First-principles data

* Ba4As2Se (I-42d), temperature: 600, bands: hse06, carriers: holes, doping: 19: r²SCAN's bands fitted to HSE06's (with spin-orbit coupling) band gap used in the calculation (HSE06 with spin-orbit coupling) 1.71 eV